We ran DFT-r2SCAN on Ba2PbGe2O7 [I4/mmm] (at 10 GPa) and found that its lattice parameter along the a axis is 3.848 Å, its cell length c is 20.31 Å, its mass density is 8.163 g/cm3, its mean distance to the closest neighbouring atom is 2.087 Å and its mean Ge-site bond distance (CN = 6) is 1.907 Å.